Calculated properties

When Mg on Zr's site next to Ta on Zr's site in monoclinic ZrO2 (space group P21/c) (charge -1, atom: Mg with 7 O at 2.01 to 2.61 Å, part of the defect) is calculated with HSE06 ΔSCF on r²SCAN geometries (remark: such values missed their lab check, which had only other elements; the frozen core may make Mg's shifts 10 to 20% too large), the core-level Mg 2p binding-energy shift (relative to Mg on Zr's site at charge -2) is 0.16 eV.